First-principles data

[HSE06] α-Al2O3 (R-3c), C on Al's site next to Ga on Al's site, charge +2, spin 1/2, about C1 symmetry, nucleus: O with 3 Al at 1.86 to 2.02 Å, with the most spin: isotropic ¹⁷O hyperfine constant A_iso = -51.2 MHz, axial component of the ¹⁷O hyperfine tensor, (A∥ − A_iso)/2 = -118 MHz, ¹⁷O nuclear quadrupole coupling e²Qq/h = -12.3 MHz, asymmetry parameter of the electric-field-gradient (EFG) tensor = 0.26, integrated spin magnetization in the atom's Voronoi volume = 0.758 electrons, s-orbital spin population in the atom's PAW sphere = 0.012 electrons
[DD-PBE0 on HSE06 geometries] monoclinic HfO2 (P21/c), Sr on Hf's site next to Ti on Hf's site, charge -1, spin 1/2, about C1 symmetry, nucleus: O with 3 Hf at 2.05 to 2.12 Å, 2.68 Å from the atom with the most spin (remark: this charge is never the stable one): isotropic ¹⁷O hyperfine constant A_iso = -5.45 MHz, axial component of the ¹⁷O hyperfine tensor, (A∥ − A_iso)/2 = -4.28 MHz, integrated spin magnetization in the atom's Voronoi volume = 0.024 electrons
[HSE06] baddeleyite (ZrO2), (Y_Zr + Sc_Zr) complex, charge -1, spin 1/2, about C1 symmetry, nucleus: O with 3 Zr at 2.06 to 2.18 Å, 2.68 Å from the atom with the most spin (remark: this charge is never the stable one): isotropic ¹⁷O hyperfine constant A_iso = -9.48 MHz, axial component of the ¹⁷O hyperfine tensor, (A∥ − A_iso)/2 = -9.28 MHz, ¹⁷O nuclear quadrupole coupling e²Qq/h = 0.83 MHz, asymmetry parameter of the electric-field-gradient (EFG) tensor = 0.80, integrated spin magnetization in the atom's Voronoi volume = 0.053 electrons, s-orbital spin population in the atom's PAW sphere = 0.002 electrons